{"formula": "VPt4S3Se7", "sg": "Cm", "xc": "r2SCAN+D3(BJ)", "avg. interlayer spacing [angstrom]": 5.227}
{"formula": "monoclinic TiAl7 intermetallic", "sg": "C2/m", "case": "neutral Vac_Al defect (site 4 of 4), 32-atom cell, Al-rich growth conditions", "xc": "optB86b-vdW", "remark": "doubtful: it includes the strain energy of another functional's geometry", "ΔEf [eV]": 1.56}